{"compound": "trigonal K3NaNi2Cl9", "space_group": "P-3m1, no. 164", "method": "r2SCAN+U", "theoretical band gap [eV]": 0.00}
{"compound": "tetragonal CaLa2CBi", "space_group": "P4/mmm, no. 123", "method": "r2SCAN+rVV10", "elastic constant (C11) [GPa]": 134, "elastic constant (C12) [GPa]": 24.8, "elastic constant (C13) [GPa]": 32.5, "elastic constant (C33) [GPa]": 115, "elastic constant (C44) [GPa]": 42.3, "elastic constant (C66) [GPa]": 31.8}
{"compound": "orthorhombic CePt", "space_group": "Cmcm, no. 63", "method": "r²SCAN", "formation energy [eV/atom]": -1.21, "lab value": "formation enthalpy = -1.076 eV/atom (298 K, high temperature calorimetry)"}
{"compound": "monoclinic Ba2MgIn2Sb4", "space_group": "C2/m, no. 12", "method": "r2SCAN+rVV10", "bulk modulus [GPa]": 37}
{"compound": "BaSr3P2Br2", "space_group": "Cm", "method": "r2SCAN+rVV10", "mean Bader basin volume (Ba) [Å³]": 28.8, "mean Bader basin volume (Sr) [Å³]": 20.8, "mean Bader basin volume (P) [Å³]": 42.6, "mean Bader basin volume (Br) [Å³]": 42.5}
{"compound": "orthorhombic Y4MnGe8", "space_group": "Pmm2, no. 25", "method": "r²SCAN", "field gradient Vzz (Mn) [×10²¹ V/m²]": -1.33, "field gradient's asymmetry (Mn)": 0.80, "quadrupole coupling size (Mn) [MHz]": 10.6, "highest NQR line (Mn) [MHz]": 2.90}
{"compound": "Y2Ni5Si3", "space_group": "Ibam", "method": "r²SCAN", "volume [Å³/atom]": 14.6}
{"compound": "RbIrF5", "space_group": "C2/c", "method": "HSE06", "theoretical least direct gap [eV]": 2.49}